Within r2SCAN+rVV10, NaF (100)/hexagonal CdSe (10-10), coincidence cell 2 is found to have a work of separation W_sep of 0.269 J/m², a shortest interatomic distance across the interface of 2.41 Å and an interfacial dipole energy of -1.67 eV.
In (101)/YB2 (10-11) was studied in r2SCAN+rVV10, where its work of separation W_sep equals 1.85 J/m², its shortest interatomic distance across the interface equals 2.36 Å and its work function of In minus that of YB2 equals 0.716 eV.
Ag (111)/MgB4 (100) was studied in r2SCAN+rVV10, where its shortest interatomic distance across the interface equals 2.29 Å and its interfacial dipole energy equals 0.607 eV.
Within r2SCAN+rVV10, AlGaAs2 (100) [zincblende (110)]/AlInP2 (100) [zincblende (110)] is found to have a work of separation W_sep of 2.13 J/m², a shortest interatomic distance across the interface of 2.36 Å and an interfacial dipole energy of -0.0972 eV.